Calculated properties

| crystal | space group | case | method | remark | result |
|---|---|---|---|---|---|
| Cl/Ge(100) at a coverage of 12.5 nm⁻² (substrate initially bare with p(2×2) buckled dimers) | - | recoil ejection of Cl from the surface, kick along the outward normal to the Cl atom, which has 1 Cl-Ge bond to the surface and is outermost, 1.28 nm² cell at 0 K, one trajectory after a recoil of 4.793 eV | r2SCAN molecular dynamics | - | magnetic moment within the Cl's atomic spheres (at 10.25 fs) 0.00 μB; magnetic moment within the Cl's atomic spheres (at 22.34 fs) 0.00 μB; magnetic moment within the Cl's atomic spheres (at 36.59 fs) 0.00 μB; magnetic moment within the Cl's atomic spheres (at 53.71 fs) 0.37 μB; magnetic moment within the Cl's atomic spheres (at 73.73 fs) 0.47 μB; magnetic moment within the Cl's atomic spheres (at 100.05 fs) 0.49 μB |
| tetragonal P42/nmc Hf0.5Zr0.5O2 with Al and Ta substituting 6.25% and 6.25% of the cations, respectively | - | clamped to the polar phase's (001) plane at 0% biaxial strain, in its own lowest orientation, one quasi-random Hf14Zr14Al2Ta2O64 cell | GGA-PBEsol | not checked against measurements; the tetragonal cell is distorted, and is tetragonal only on average | theoretical band gap (counting any defect levels) 3.81 eV |
| bare Rh(111) | - | surface Rh atom (bonded to 9 Rh, and to C of the adsorbate; 0.1 Å above the adsorbate-free surface's top heavy atom; one of 2 alike) beside reacted Cr(CO)6 (split into C4CrO4 (on Rh) and 2 × CO (on Rh)), coverage 1.01 per nm² | PBEsol ΔSCF on r2SCAN+rVV10 geometries | its lab check passed, but had no case like this; other products may be lower | core-level Rh 3d5/2 binding energy (from the Fermi level, calibrated to one measured line) 306.84 eV; core-level Rh 3d5/2 binding-energy shift (relative to the substrate's own line) -0.38 eV |
| Si₂Ge-back-bonded Ge dangling bond near the interface of SiO2 with strain-free Si0.25Ge0.75(001) | - | 0.9 Å into the Si0.25Ge0.75 from interface 1, total charge 0, reaction: Ge-H + H′2 → Ge-H′ + HH′ | HSE | one path at one site in one model; the products have a lower arrangement; this method missed its lab check | reverse barrier 2.32 eV; reaction energy (final less initial state) 0.70 eV |
| HfO2 in the centrosymmetric orthorhombic Pbcn structure with lanthanum substituting for 6.25% of the cations and hydrogen for 3.12% of the anions | - | stress-free, one quasi-random Hf30La2O62H2 cell | HSE06 on r2SCAN+rVV10 geometries | not checked against measurements | highest filled level relative to the polar Pca21 phase's (aligned at the anions) -0.23 eV; lowest empty level relative to the polar Pca21 phase's (aligned at the anions) 0.19 eV |
| In-Ga-Zn oxide (amorphous, 1:4:1 metal atomic ratio) | - | O atom (bonded to 4 Ga; 3.94 Å from the defect) at an O vacancy holding one H (charge +1; as H on metal; the missing O was bonded to 2 Ga and 1 Zn; nearest metals Ga at 1.7 Å, Ga at 2.2 Å, Zn at 2.7 Å, Ga at 2.9 Å and Ga at 3.5 Å) | HSE06 on r2SCAN geometries | such values missed their lab check; a learned potential made the glass | quadrupole coupling C_Q of ¹⁷O 1.83 MHz |
| ZrC (zirconium carbide) | Fm-3m | Nb interstitial (Nb_i) | PBEsol on r2SCAN geometries | not checked against measurements | solution energy (against bulk Nb) 8.62 eV |
| thermal atomic layer deposition of Al3Ti from Ti(CH3)Cl3 followed by AlH(CH3)2 on the Al-terminated Al3Ti(110) surface | - | doses: 10 Pa for 2 s then 100 Pa for 10 s, with 5 s purges | a mean-field microkinetic model on RPBE//rev-vdW-DF2 (worse than guessing on published processes) | this model missed its lab check; growth from the precursor alone may be false; the model has no sink for the precursor's carbon, so any that stays limits growth; saturation is unsure, as dense layers rebuild the surface; the cycles deposit an excess of the co-reactant's metal, off the film's composition, with solid C favoured; the amount may depend on the film's assumed reach; the co-reactant alone keeps depositing its own metal | net Al growth per cycle (400 °C) 25000 atoms/nm²; net Ti growth per cycle (400 °C) 16 atoms/nm² |
| Si3H8* → SiH3SiH2* + SiH3* on Mo3Si(110) with Si termination and a N(CH3)2 precoverage of 3.7 per nm² | - | 1.35 nm² cell | harmonic transition-state theory on rev-vdW-DF2 | this method missed its lab check on clean surfaces' barriers; the layer rearranges into a higher form than its reference, and a lower one may exist; an adsorbate has partly split; the search may have missed a lower arrangement of the layer | log10 of the forward rate constant in s⁻¹ (200 °C) 9.2; log10 of the forward rate constant in s⁻¹ (300 °C) 9.8; log10 of the forward rate constant in s⁻¹ (400 °C) 10.2; log10 of the backward rate constant in s⁻¹ (300 °C, per site at unit coverages) 3.9 |
| zinc-blende gallium arsenide | - | B substitutional on As (B_As), charge -2 | r2SCAN + T-matrix | not checked against measurements; the defect's scattering is probably a little low; a charged defect's resonance can depend on the cell's size | lowest resonant phonon-scattering frequency (sharp or broad, from the scattering phase shifts) 3.6 THz |
| alpha-cristobalite SiO2 (101) surface, single silanol coverage 4.9 /nm² | - | reaction O-AlH2(NMe3)* + O3 → O-AlH(NMe3)(OOOH)* (oxidant's insertion; following O-H* + AlH3(NMe3) → O-AlH2(NMe3)* + H2; the grafted Al is bonded to one O of the surface), 1.63 nm² cell | RPBE//r2SCAN+rVV10 | not checked against measurements | adsorption energy before reaction (negative if bound) 0.01 eV; reaction energy (from the separated reactants to the product) -3.09 eV; reaction energy (from the separated reactants to the product, at the best site found) -3.49 eV |
| Co | P63/mmc | in tension along [10-10], other stresses relaxed | GGA-PBEsol | past the first instability in PBEsol | volume change (at 12.5% tensile strain) 6.1 %; volume change (at 15% tensile strain) 7.4 %; volume change (at 17.5% tensile strain) 8.5 %; volume change (at 20% tensile strain) 9.8 %; volume change (at 22.5% tensile strain) 10.9 %; volume change (at 25% tensile strain) 11.9 % |
| Al(CH3)3* dissociation to Al(CH3)2* and CH3* on Al–Rh-terminated RhAl(110) with an adlayer of 15.8 Al atoms nm⁻² | - | 1.01 nm² cell | r2SCAN+rVV10//rev-vdW-DF2 | the same calculation in rev-vdW-DF2 missed its lab check on clean surfaces' barriers; the surface itself rearranges; the clean surface's value is doubtful | energy of the transition state less that on the clean surface, both relative to the gas 0.64 eV |
| V_O with added S near the a-ZrO2/a-Al2O3 interface | - | 0.1 Å into the amorphous Al2O3 from interface 1 | HISS | one site in one model; includes a wider rearrangement of the stack; a lower structure may be missing; not checked against measurements | binding energy (positive if bound) relative to a free S atom (charge +2 before and after) 1.20 eV; binding energy (positive if bound) relative to a free S atom (Fermi level at mid-gap of amorphous ZrO2) 1.66 eV |
| ordered Ga0.75Al0.25P | P-43m | Ba substitutional on Al (Ba_Al), an ordered alloy | HSE | - | distance from the Ba atom to its nearest neighbour, P (charge +1) 2.82 Å; displacement of the Ba atom from the lattice site (charge +1) 0.87 Å; distance from the Ba atom to its nearest neighbour, P (charge 0) 2.82 Å; displacement of the Ba atom from the lattice site (charge 0) 0.80 Å; distance from the Ba atom to its nearest neighbour, P (charge -1) 2.87 Å; displacement of the Ba atom from the lattice site (charge -1) 0.61 Å |
| reaction MoO2(acac)2* → MoO2(acac)* + acac* on Mo(321) precovered with 5.4 CH3 per nm² | - | 1.67 nm² cell, acac: acetylacetonate | harmonic transition-state theory on r2SCAN+rVV10//rev-vdW-DF2 | the same calculation in rev-vdW-DF2 missed its lab check on clean surfaces' barriers; the layer rearranges into a higher form than its reference, and a lower one may exist; the barrier may be far too high, as the path may not begin at the reactant's lowest pose; the search may have missed a lower arrangement of the layer; DFT didn't follow the whole path; may be too fast, as any rise to the separated fragments isn't counted | log10 of the forward rate constant in s⁻¹ (200 °C) -2.8; log10 of the forward rate constant in s⁻¹ (300 °C) 0.0; log10 of the forward rate constant in s⁻¹ (400 °C) 2.0 |